First-principles data

HISS gives a Si dangling bond (backed by three C) with Sb in place of the Si near the interface of nitrided SiO2 on the polar faces of 4H-SiC (4H-SiC (0001) Si-face/SiO₂ after nitridation, interface 1, 0.7 Å into the 4H-SiC) (remark: one site in one model; shallow levels aren't counted) a lowest-formation-energy charge state with the Fermi level at the valence band edge of 4H-SiC of 1 e and a stable charge state for E_F at the 4H-SiC conduction band minimum of 0.00 e.

HISS predicts that interstitial C near the interface of Al2O3 on 4H-SiC(0001) (5.4 Å into the 4H-SiC from interface 2, the C face, (000-1), of 4H-SiC against Al2O3, bonded to 1 C + 2 Si at charge +2, bonded to 4 Si at charge -2) (remark: one site in one model; shallow levels aren't counted; the defect moves or rebonds away from this site; its depth differs with its charge) has a lowest-formation-energy charge state with the Fermi level at the valence band edge of 4H-SiC of 2 e and a stable charge state for E_F at the 4H-SiC conduction band minimum of -2 e.